First-principles data

Formula; Case; Method; Remark; Result
TiN(111) capped with a complete NH layer in place of the next N layer; (dimethylamino)trimethylsilane adsorbed, 0.93 nm² cell; transition-state theory on r2SCAN+rVV10; not checked against measurements; "activation energy of non-dissociative desorption at 250 °C (Arrhenius) 0.55 eV; log10 of the desorption prefactor of the molecularly adsorbed species in s⁻¹ at 250 °C 17.6; base-10 logarithm of the rate constant for desorption of the intact molecule in s⁻¹ at 150 °C 11.0; base-10 logarithm of the rate constant for desorption of the intact molecule in s⁻¹ at 250 °C 12.3; base-10 logarithm of the rate constant for desorption of the intact molecule in s⁻¹ at 350 °C 13.1"
methyl-terminated amorphous SiO2 with residual OH (2.8 Si-CH3 and 1.4 OH per nm²), a model of SiOCH; dimethylbis(methylcyclopentadienyl)hafnium adsorbed, 1.45 nm² cell; transition-state theory on ωB97M-V//r2SCAN+rVV10; "not checked against measurements; one patch of a glass that a learned potential made; the slab may have a lower form"; "activation energy of non-dissociative desorption at 250 °C (Arrhenius) 0.77 eV; base-10 logarithm of the rate constant for desorption of the intact molecule in s⁻¹ at 150 °C 8.5; base-10 logarithm of the rate constant for desorption of the intact molecule in s⁻¹ at 250 °C 10.3; base-10 logarithm of the rate constant for desorption of the intact molecule in s⁻¹ at 350 °C 11.4; base-10 logarithm of the rate constant for desorption of the intact molecule in s⁻¹ at 450 °C 12.3"
bare Ru(0001) slab; "AlCl3 adsorbed on a full inhibitor layer of butanethiol (bound by BuSH → C4H9S* + ½ H2; 5.7 per nm²), 1.57 nm² cell"; transition-state theory on r2SCAN+rVV10; "not checked against measurements; with estimated vibrations"; "activation energy of non-dissociative desorption at 250 °C (Arrhenius) 0.45 eV; log10 of the desorption prefactor of the molecularly adsorbed species in s⁻¹ at 250 °C 17.1; base-10 logarithm of the rate constant for desorption of the intact molecule in s⁻¹ at 150 °C 11.7; base-10 logarithm of the rate constant for desorption of the intact molecule in s⁻¹ at 250 °C 12.7"
bare Mo(110) slab; "bis(ethylbenzene)molybdenum adsorbed on a full inhibitor layer of acetic acid (bound by AcOH → C2H3O* + O* + ½ H2; 3.9 per nm²), 1.54 nm² cell"; transition-state theory on rev-vdW-DF2//r2SCAN+rVV10; "not checked against measurements; its electronic state is in doubt; with estimated vibrations"; "activation energy of non-dissociative desorption at 250 °C (Arrhenius) 0.99 eV; base-10 logarithm of the rate constant for desorption of the intact molecule in s⁻¹ at 150 °C 6.7; base-10 logarithm of the rate constant for desorption of the intact molecule in s⁻¹ at 250 °C 9.0; base-10 logarithm of the rate constant for desorption of the intact molecule in s⁻¹ at 350 °C 10.5"